Computed values

Formula	Space group	Theory	DOS within ~0.2 eV of E_F [states/eV per atom]	Mean Fermi velocity ⟨v_F⟩ [10⁵ m/s]
VTaCSi	R3m	r²SCAN	0.889	3.521